{"formula": "In₃AlN₂P₂", "sg": "Cm", "xc": "HSE06", "remark": "doubtful: it includes the strain energy of another functional's geometry", "formation energy referenced to the Pmc21 phases of In₂NP and Al₂NP [meV atom⁻¹]": 44.87}